When interstitial Cu at the Σ5 (310)[001] symmetric tilt grain boundary in diamond-cubic Si (charge 0, one solute atom per 0.94 nm²) is calculated with GGA-PBEsol (remark: not checked against measurements), the min E_seg vs. interstitial solute in bulk Si (E_seg < 0: segregation favored) is -0.32 eV.